DFT results

adsorbate-free Rh(111), surface Rh atom (bonded to 9 Rh, and to Ti of the adsorbate; 0.1 Å above the adsorbate-free surface's top heavy atom) beside the adsorbed product of the step TiCl4 → TiCl3* + Cl*, adsorbed at an areal density of 1.01/nm²
functional: r²SCAN on r²SCAN+rVV10 geometries
remark: the product may have lower forms
Rh Bader charge (ground state): -0.30 e
atoms-in-molecules (AIM) charge on Rh with the core vacancy present and its charge counted: -0.36 e